DFT results

compound  space group  theory  reflectance (450 nm) [%]  reflectance (550 nm) [%]  reflectance (633 nm) [%]  reflectance (650 nm) [%]
Pr₂₁Fe₈C₁₂Bi₇  No. 225  r²SCAN  44  39  40  40
Mg5Pt6Au  Immm  r²SCAN  52  60  60  60
V₂WMo₂  No. 12  r²SCAN  58  58  60  60
CeSn₃  No. 221  r²SCAN  65  70  70  70
Zr2Pd4Al3  C2/m  r²SCAN  43  42  48  48
Ba₂Mg₆ZnIn  No. 166  r²SCAN  64  64  64  64
VMnFe₆  No. 200  r²SCAN  56  57  59  59
Sc₂Zn₂In  No. 65  r²SCAN  42  46  50  50
Y₂Pt₂Zn₁₅  No. 166  r²SCAN  55  57  64  66
U₂Co₂Sn  No. 127  r²SCAN  55  57  58  58
Sc2Rh4InGa  P4/mmm  r²SCAN  45  40  54  55
BaPtIn₄  No. 63  r²SCAN  59  65  70  70
Mg₂CoB₆  No. 55  r²SCAN  40  42  41  41
Ba₂RhCuN  No. 123  r2SCAN+rVV10  48  47  48  48
MnRhCu₂  No. 123  r²SCAN  62  61  62  62
La₂Cu₄Ga₃Ge  No. 115  r²SCAN  50  54  57  58
Mn3Co4Ga  I4/mmm  r²SCAN  54  52  47  45
Mg₅Pd₂Pt  No. 55  r²SCAN  59  68  73  75
Sc₆TcTl₂  No. 189  r²SCAN  47  42  47  51
Pd₄Au₅  No. 71  r²SCAN  53  58  62  63
Pt₆SnTe₂  No. 107  r²SCAN  53  60  60  58
Pd₂TiSb  No. 123  r²SCAN  49  49  45  45
YGaSi  No. 74  r²SCAN  52  54  53  54
LaZnSnH  P4/nmm  r²SCAN  56  53  50  51
Li2RhAl  F-43m  r²SCAN  61  66  68  67
Y₃PtGa₅  No. 189  r²SCAN  56  55  56  55
NiCuAu  No. 63  r²SCAN  58  61  62  63
MoRu₂Zn  No. 123  r²SCAN  58  61  58  57
CaLaPd10  Pmmm  r²SCAN  54  60  62  61
MgAu₈Al₂  No. 12  r²SCAN  64  72  73  74
Ba6Ni25S27  Pm-3m  r²SCAN  25  42  39  41
Fe₂Al  No. 63  r²SCAN  47  50  53  55